| compound | system | method | remark | W 4f7/2 binding energy (referenced to the Fermi level, calibrated to one measured line) [eV] | W 4f7/2 chemical shift referenced to the substrate's own W 4f7/2 line [eV] |
|---|---|---|---|---|---|
| bare W(110) | surface W atom (bonded to H and 10 W; level with the adsorbate-free surface's top heavy atom; one of 7 alike) beside the adsorbed product of the step SiH2* → SiH* + H* (earlier: SiH4 dissociates at its bond to H, then the fragment gives H to the face), coverage 0.88 per nm² | RPBE ΔSCF on r2SCAN+rVV10 geometries | its lab check passed, but had no case like this; the product may have lower forms | 31.21 | -0.18 |